Computed values

We ran r2SCAN meta-GGA on Co$_2$FeLa (R$\bar{3}$m, rhombohedral) and found that its optical reflectivity R at 450 nm is 54 %, its optical reflectivity R at 550 nm is 52 %, its optical reflectivity R at 633 nm is 56 % and its optical reflectivity R at 650 nm is 57 %.
We ran r2SCAN meta-GGA on FrBiO3 (R-3, rhombohedral) and found that its average Bader volume of Fr is 39.3 Å³, its average Bader volume of Bi is 13.8 Å³ and its average Bader volume of O is 17.3 Å³.
When La8IrPt2C (P2/m) is calculated with r2SCAN meta-GGA, the La–C nearest-neighbor distance is 2.65 angstrom, the La–Pt nearest-neighbor distance is 2.88 angstrom and the La–Ir nearest-neighbor distance is 2.89 angstrom.
We ran r2SCAN meta-GGA on Zr$_3$Hf$_6$N (Cmc2$_1$, orthorhombic) and found that its Hf–N nearest-neighbor distance is 2.22 angstrom, its Zr–N nearest-neighbor distance is 2.26 angstrom and its Hf–Zr nearest-neighbor distance is 3.13 angstrom.
When AuRuNb (Cmcm, orthorhombic) is calculated with r2SCAN meta-GGA, the elastic modulus c$_{44}$ is 28.2 GPa, the elastic modulus c$_{55}$ is 88.6 GPa and the elastic modulus c$_{66}$ is 86.6 GPa.
We ran r2SCAN meta-GGA on Cs2RbCrH6 (Fm-3m) and found that its volume is 18.6 Å3/atom.
When Rb2Pt3Te4 (Fmmm) is calculated with r2SCAN+rVV10 shifted to the HSE06 gap, the n (E ∥ a, λ = 589 nm) is 3.75, the refractive index for 589 nm light polarised parallel to the b-axis is 3.77 and the refractive index along the c axis at 589 nm is 4.59.
We ran r2SCAN+rVV10 shifted to the HSE06 gap on PaTlLiTe$_3$ (P2$_1$/m, monoclinic) and found that its refractive index at 589 nm for light polarized at 15° to a is 2.71, its refractive index at 589 nm nearly normal to the ac plane is 2.90 and its refractive index at 589 nm at 29° to the c axis is 2.92.
When InF (P63/m) is calculated with HSE06 hybrid DFT, the calculated energy band gap is 1.38 eV.
When Sr4PtAu3 (Pmm2) is calculated with r2SCAN meta-GGA, the bare Drude plasma energy is 3.84 eV, the unscreened plasma energy (minimum over polarisation directions) is 2.89 eV, the lowest plasmon energy is 7.31 eV, the solar absorptance of an opaque sample is 50 %, the visible light transmittance of a 10 nm film is 44 % and the spectral width of the hyperbolic regime is 0.00 eV.
When RuCuZn4 (Cmmm) is calculated with r2SCAN meta-GGA, the number of electrons in occupied 4d states per Ru atom is 8.2, the mean energy of the filled ruthenium 4d states measured from the Fermi level is -1.93 eV, the number of electrons in occupied 3d states per Cu atom is 9.8, the mean energy of the filled copper 3d states measured from the Fermi level is -3.39 eV, the number of electrons in occupied 3d states per Zn atom is 10 and the mean energy of the filled zinc 3d states measured from the Fermi level is -7.11 eV.
When CuCmO$_2$ (R$\bar{3}$m, rhombohedral) is calculated with r2SCAN meta-GGA, the Cu–O nearest-neighbor distance is 1.80 angstrom and the minimum Cm–O interatomic distance is 2.37 angstrom.
We ran r2SCAN+U shifted to the HSE06 gap on Sr2BiCrO6 (C2/m) and found that its refractive index for 589 nm light polarised parallel to the b-axis is 2.36, its refractive index at 589 nm at 4° to the c axis is 2.40 and its RI at 589 nm (almost normal to the bc plane) is 2.45.
We ran r2SCAN meta-GGA on PuPaCdO$_6$ (P4$_2$nm, tetragonal) and found that its ΔH$_f$ is -2.93 eV per atom.
When Co$_2$Mg (P6$_3$/mmc, hexagonal) is calculated with r2SCAN meta-GGA, the volume is 13.2 Å3/atom.
We ran r2SCAN+rVV10 on Rb3Bi2NpTe6 (C2/m) and found that its maximum sphere-projected spin moment is 3.85 μ_B.